DFT results

We ran DFT-r2SCAN on a Zr atom occupying a Ga lattice site complexed with a Cl atom occupying an O lattice site in beta-Ga<sub>2</sub>O<sub>3</sub> [C2/m] (remark: the host may rearrange around Cl_O–Zr_Ga(0); at or just beyond a band edge in HSE06) and found that its transition level above valence band (+2/0) is 3.58 eV.
When the (01-15) face of Ni<sub>2</sub>GeB<sub>2</sub>O<sub>6</sub> [R-3] (outermost layer O, subsurface NiBO<sub>2</sub>) is calculated with r2SCAN+U+rVV10, the moment within spheres of topmost atoms (Ni) is 1.62 μB.
We ran r2SCAN+rVV10 with HSE06 band edges on O vacancy in TeOF2 [P21] (site 2a at 0.2 0.54 0.94) (remark: further charges may be stable) and found that its transition level above valence band (+2/0) is 2.96 eV and its transition level below conduction band (+2/0) is 2.74 eV.
When the (101) face of NbHf<sub>4</sub>C<sub>4</sub> [I4/m] (outermost layer Hf, subsurface C, Hf and C) is calculated with DFT-r2SCAN, the work function is 3.00 eV.